At the PBEsol + Landauer transport level, interstitial C atom at the boundary between fcc Ir grains meeting on (1 -4 1)/(-11 -4 5), asymmetric Σ27, 35.4° (number 2 of 148 candidate sites, most stable first, ranked by a machine-learned force field, solute areal density 1.06 nm⁻²) (remark: the same calculation in r2SCAN missed its lab check on pure metals' clean boundaries) shows an additional specific resistance due to the solute of 0.034 fΩ m², a RA of 0.644 fΩ m², an average electron reflection coefficient, incident from the (1 -4 1) grain of 57.3 %, an average electron reflection coefficient, incident from the (-11 -4 5) grain of 56.6 % and a Landauer conductance per unit cross-sectional area of 0.8835 ×10¹⁵ S/m².
At the PBEsol + Landauer transport level, C at the Σ5 (310)[001] symmetric tilt grain boundary in bcc W (interstitial, 6.3 solute atoms per nm²) (remark: the same calculation in r2SCAN missed its lab check on pure metals' clean boundaries; the solute changed the boundary's structure; may not be converged) shows an additional specific resistance due to the solute of 1.05 fΩ m², a RA of 2.08 fΩ m², an average reflection probability R of 66.4 % and a Landauer conductance per unit cross-sectional area of 0.3190 ×10¹⁵ S/m².